First-principles data

Crystal  Symmetry  Theory  Formation energy [eV per atom]
LaScSb  I4/mmm  r²SCAN+rVV10  -1.05
LiZnSiPN$_4$  I$\bar{4}$  r²SCAN+rVV10  -1.02
Hf$_2$SnP  P6$_3$/mmc  DFT-r2SCAN  -0.89
RbInAl$_2$Te$_5$  Cm  r²SCAN+rVV10  -0.66